Computed values

At the CCSD(T)//ωB97X-D3(BJ) level, gas-phase OH⁺ formation via e⁻ + CrO$_2$(OH)$_2$ → CrO$_2$(OH) + OH⁺ + 2e⁻ (remark: not checked against measurements; some of this molecule's thresholds have a large triples correction; spin-contaminated) shows a reaction threshold energy from thermochemistry at 0 K of 16.75 eV.
At the GGA-PBEsol level, hexagonal Al$_5$Ba$_5$Pb [No. 187] (r2SCAN-optimized geometry) shows a mean Fermi velocity v$_F$ of 4.47 ×10⁵ m/s.
At the CCSD(T)//ωB97X-D3(BJ) level, gaseous Ge(NMe2) (name: (dimethylamido)germanium) (remark: not checked against measurements; a ground state's spin is unsure) shows an adiabatic electron affinity (AEA) of 0.32 eV and a vertical electron detachment energy of the anion of 0.60 eV.
According to RPBE//r2SCAN+rVV10, the reaction SiH3(g) + H* → SiH4(g) (abstraction by a radical) at a surface Ge atom on hydrogen-terminated Ge(110) surface (A = 1.36 nm² per surface cell) (remark: r2SCAN+rVV10 missed its lab check on barriers; no saddle was found; the barrier from the intact adsorbed state is unknown) has an overall kinetic barrier for reaction and desorption (largest cumulative climb between any state and a later one) of 0.00 eV.
According to r2SCAN+rVV10, HfCl4 adsorbed on Si(111), with one F on each top Si atom (coverage 0.87 per nm², intact) (remark: an idealized termination; at best metastable, as a reacted form is lower in r2SCAN+rVV10) has a sum of the net atomic Bader charges over the adsorbate of 0.04 e and a vacuum level shift upon adsorption of 0.15 eV.
At the rev-vdW-DF2 level, Ti_Ni in NiSi(010) (Ni/Si-terminated, site depth 3.3 Å) (unit cell with b < a < c) (remark: this method missed its lab check on pure metals) shows an incorporation energy of Ti in place of Ni with respect to crystalline Ti and ferromagnetic crystalline Ni of 1.23 eV and a ΔE$_{seg}$ (this site minus the equivalent site at 5.0 Å depth) of -0.12 eV.
According to transition-state theory with Eckart tunneling on r2SCAN-D4//ωB97X-D3(BJ), GeCl$_4$ + AlH$_3$ → GeHCl$_3$ + AlH$_2$Cl (gas-phase ligand exchange) (remark: not checked against measurements; part of the path wasn't followed, so the barrier may be higher; overstated, as the saddle lies below the reactants) has a common logarithm of the high-pressure limiting rate coefficient in cm³ molecule⁻¹ s⁻¹ at 100 °C of -11.5, a common logarithm of the high-pressure limiting rate coefficient in cm³ molecule⁻¹ s⁻¹ at 200 °C of -11.8, a common logarithm of the high-pressure limiting rate coefficient in cm³ molecule⁻¹ s⁻¹ at 300 °C of -12.0 and a common logarithm of the high-pressure limiting rate coefficient in cm³ molecule⁻¹ s⁻¹ at 400 °C of -12.1.
According to LDA, defective SrHfO$_3$ in the perovskite structure with 1 O vacancy and 2 Hf-site Al per 8 f.u. (lowest arrangement found, stress-free, space group Amm2, pseudocubic axes a ≤ b ≤ c) (remark: the same calculation in PBEsol on the r2SCAN+rVV10 structure missed its lab check) has an a-axis high-frequency permittivity ε$_∞$ of 4.29, an ε$_∞$ (E ∥ b) of 4.29 and a clamped-ion dielectric constant in the c direction of 4.28.
According to r²SCAN, the Σ9 (221)[1-10] symmetric tilt grain boundary in L12 Al3Sc has a largest interstitial void radius, measured to the nearest nucleus of 2.24 Å.
At the LAK on r2SCAN geometries level, a Zn atom (neighbours O at 1.91, 1.95, 2.05 and 2.07 Å; nearest metal Ga at 3.08 Å; 4.02 Å from the defect) at interstitial H (charge 0; as H on metal; nearest metals Zn at 1.7 Å, Zn at 2.8 Å, Ga at 3.2 Å, Ga at 3.3 Å and Ga at 3.4 Å) in amorphous Ga-Zn oxide (Ga:Zn = 2:1) (remark: a learned potential made the glass; the isotropic part lacks core polarization; this form is never the stable one in HSE06) shows a zinc-67 isotropic hyperfine constant of -0.6 MHz, a principal ⁶⁷Zn HFCC (smallest in magnitude) of -1.7 MHz, a principal ⁶⁷Zn hyperfine coupling constant of intermediate magnitude of 2.4 MHz and a principal ⁶⁷Zn hyperfine coupling constant of largest magnitude of -2.4 MHz.
At the rev-vdW-DF2 level, an adlayer of atomic O on Ru(10-11) (0.93 nm² cell) (remark: the surface itself rearranges; a forced packing, past saturation) shows an eΦ at an adsorbate coverage of 16.2 per nm² of 7.04 eV and a mean Bader partial charge summed over each adsorbate, at 16.2 adsorbates per square nanometer of -0.71 e.
At the r2SCAN+rVV10 level, an isolated slab of 8 cation layers cleaved from bulk rutile GeO$_2$ (P42/mnm) along the (100) plane (clean surface) (remark: not checked against measurements) shows an E$_{surf}$ (mean of both faces) of 1.5 J/m², an energy relative to bulk rutile (P42/mnm) of 291.7 meV per cation and an absolute vacuum-level difference between the two surfaces of 0.00 eV.
According to r²SCAN, wurtzite AlN with Hf on 12.5% of the cation sites and compensating vacancies on 4.17% of the cation sites (stress-free, one quasi-random Al40Hf6N48 cell, single domain) (remark: not checked against measurements) has a stress-form piezoelectric constant (e33) of 2.30 C/m2, a stress-form piezoelectric constant (e31) of -0.56 C/m2, a stress-form piezoelectric constant (e15) of -0.23 C/m2 and an effective thin-film piezoelectric coefficient e$_{31}$,f of -1.54 C/m2.
At the ωB97M-V//r2SCAN+rVV10 level, thiophene adsorbed on 4H-SiC(0001), with one OH on each top Si atom (undissociated, 1.02 molecules/nm²) (remark: not checked against measurements; an idealized termination) shows an adsorption energy (negative if bound) of -0.46 eV.
At the HSE06-D3(BJ)//r2SCAN+rVV10 level, the reaction [C4H7O2]* + Ru(EtCp)2 → EtCp* + [C4H7O2]Ru(EtCp) (Ru(EtCp)2 = bis(ethylcyclopentadienyl)ruthenium) at a full inhibitor layer of butanoic acid (bound by nPrCOOH + OH* → C4H7O2* + H2O; 3.4 per nm²) on a-SiO$_2$ slab with 4.1 surface OH per nm² (A = 1.45 nm² per cell) (remark: not checked against measurements; one patch of a glass that a learned potential made; the separated products may be too high; the slab has a lower form) shows a reaction energy from the separated reactants to the separated products of 3.22 eV.
At the r²SCAN level, an O atom (bonded to 3 Ga; 2.73 Å from the defect) at an O vacancy (charge 0; the missing O was bonded to 3 Ga; nearest metals Ga at 1.6 Å, Ga at 1.6 Å, Ga at 2.3 Å, Ga at 3.3 Å and Ga at 3.7 Å) in amorphous gallium-zinc oxide (5:1 Ga:Zn) (remark: such values missed their lab check; a learned potential made the glass) shows a ¹⁷O C_Q of 5.80 MHz and an electric field gradient asymmetry parameter of 0.30.